DFT results

RPBE at r2SCAN's lattice predicts that a Mg_Hf-Si_Hf pair in HZO (Pc, no. 7) (polar orthorhombic phase, Hf and Zr in alternate (001) planes, charge -2, C1 symmetry, local vibrational mode: the 2nd highest of 3) (remark: its lab check passed, but had no case like this) has an ω_harm of 866 cm^-1.